Calculated properties

Within r2SCAN meta-GGA, a Br-for-As substitution in indium monoarsenide (InAs) (defect charge of +2) is found to have a Br displacement from the ideal lattice site of 0.00 angstrom.